crystal	symmetry	system	functional	calculated band-gap energy [eV]	lab value
S	Pnnm	+2.4% biaxial strain in the (010) plane	evGW0@r2SCAN	3.9	unstrained S (Fddd): band gap 2.6 eV (300 K)
PbFeC2O6	R-3m	-	B1WC	1.9	-